First-principles data

Compound  Symmetry  Theory  Remark  Result
Bi2VZr6  P-62m  DFT (r2SCAN)  With all its spins parallel, the crystal lies 16 meV per spin above this order in r2SCAN, which is far less than in the model. So its spins don't follow the model, and none of these values can be relied on  average on-site plus induced spin moment μ_s per V 1.35 μ_B
Al3CoY2  R-3m  DFT (r2SCAN)  -  average on-site plus induced spin moment μ_s per Co 1.05 μ_B
RhCuSr2O5  Cmc2_1  DFT (r2SCAN)  -  average on-site plus induced spin moment μ_s per Cu 0.67 μ_B; average on-site plus induced spin moment μ_s per Rh 0.83 μ_B
Pt3Ni2Ca  P6/mmm  DFT (r2SCAN)  -  average on-site plus induced spin moment μ_s per Ni 0.52 μ_B
CsFeCl3·2H2O  Pcca  r2SCAN+U  -  average on-site plus induced spin moment μ_s per Fe 4 μ_B
Ti6InSb  Pm-3  DFT (r2SCAN)  -  average on-site plus induced spin moment μ_s per Ti 1.16 μ_B
WHfO4  Cmmm  r2SCAN+U  -  average on-site plus induced spin moment μ_s per W 2 μ_B
C12H12CoN2O6V2  P-1  r2SCAN+rVV10  -  average on-site plus induced spin moment μ_s per Co 3 μ_B
PdBaIO6  C2  DFT (r2SCAN)  -  average on-site plus induced spin moment μ_s per Pd 1 μ_B
C8H14CoO12  P-1  r2SCAN+U+rVV10  -  average on-site plus induced spin moment μ_s per Co 3 μ_B
FeBaN3  Cmcm  DFT (r2SCAN)  -  average on-site plus induced spin moment μ_s per Fe 2.3 μ_B
CsGeVI6  C2  r2SCAN+U+rVV10  -  average on-site plus induced spin moment μ_s per V 2 μ_B